crystal  space group  case  theory  remark  result
pristine (110) surface of rutile TiO2  -  ordered monolayer of the carboxylic acid C9H18O2 (R-COOH → RCOO* + H*, R = octyl, H* on a surface anion), 2.61 molecules per nm², 1 per cell  rev-vdW-DF2  this kind of calculation missed its lab check; sensitive to the slab's thickness  coating thickness t (highest atom of the surface before coating to highest atom of the monolayer, H ignored) 6.6 Å
C/1H-MoS2 (one C atom, pristine free-standing monolayer)  -  where it lands  r2SCAN+rVV10  -  highest harmonic normal-mode frequency of the guest with all host atoms fixed 713 1/cm; frozen-sheet ν̃_harm of the 2nd highest guest mode 707 1/cm; 3rd highest harmonic vibrational frequency of the guest (sheet fixed) 655 1/cm
fluorinated α-Al2O3(0001), with 10.2 F per nm²  -  reaction Al* + 3 F* + 2 Hacnac(g) → Al vacancy + AlF(acnac)2(g) + 2 HF(g) (acnac = 4-iminopent-2-en-2-olate) at a top Al atom (originally bonded to 3 F and 3 O), in a rebuilt form of the surface, 1.37 nm² cell  rev-vdW-DF2//r2SCAN+rVV10  r2SCAN+rVV10 missed its lab check on which materials etch; the surface has many rebuilt forms, and lower ones may exist  energy change of the overall reaction per etched atom 3.39 eV
hydroxylated β-Ga2O3(010) with 5.8 terminal and 5.8 bridging OH/nm²  -  reaction O-ZnMe* + H2O → O-Zn(OH)* + CH4 (co-reactant's ligand exchange; following O-H* + ZnMe2 → O-ZnMe* + CH4; the grafted Zn is bonded to one O and two OH of the surface), 1.37 nm² cell  RPBE//r2SCAN+rVV10  not checked against measurements  adsorption energy prior to reaction, negative for binding -0.09 eV; energy of the separated products relative to the separated reactants 0.28 eV; reaction energy ΔE, separated reactants → separated products, at the most favorable site found -0.74 eV; E_rxn with the gaseous product still adsorbed, relative to the separated reactants 0.49 eV; desorption energy E_des (gaseous product) -0.21 eV
elementary step CH3CHCH* → CH3CCH* + H* at the Al/Ru-terminated (110) surface of RuAl  -  -  optB88-vdW//rev-vdW-DF2  the same calculation in rev-vdW-DF2 missed its lab check; the saddle is mainly another motion than the bond's breaking  activation energy from the adsorbed reactant 0.47 eV
dual cation-doped m-Hf0.5Zr0.5O2 (P21/c) with La on 6.25% and Ce on 3.12% of cation sites and charge-compensating vacancies on 1.56% of O sites  -  stress-free, one quasi-random Zr15Hf14La2CeO63 cell  DFT-PBEsol  not checked against measurements  calculated VBM–CBM gap (counting any defect levels) 1.8 eV
amorphous In-Ga-Zn oxide (In:Ga:Zn = 5:1:6)  -  O atom (bonded to 1 In and 3 Zn; 3.77 Å from the defect) at an O vacancy with one H 2.6 Å away (charge -1; as H on metal; the missing O was bonded to 2 In and 2 Zn; the metals nearest to the vacant site are In at 1.6 Å, In at 1.9 Å, Zn at 2.6 Å, Zn at 2.7 Å and Zn at 2.9 Å)  DFT (r2SCAN)  such values missed their lab check; a learned potential made the glass; it may ionize in a larger cell; metals trap two of the electrons, and in HSE06 such forms are almost never as stable as charge +1  C_Q(¹⁷O) -3.40 MHz; quadrupole asymmetry parameter η 0.49
wurtzite GaN  P6_3mc  (Mg_Ga–Li_Ga) defect complex, charge -1, spin 1, about Cs symmetry  PBEsol on HSE06 geometries  -  total net spin on gallium atoms 0.01 electrons; total net spin on lithium atoms 0.05 electrons; total net spin on magnesium atoms 0.01 electrons; total net spin on nitrogen atoms 1.94 electrons